Computed values

compound, symmetry, theory, E_f [eV per atom], lab value
magnesium telluride, "Pnnm, #58", r2SCAN+rVV10, -0.99, MgTe (phase not stated): formation enthalpy = -50 kcal/mol (298 K)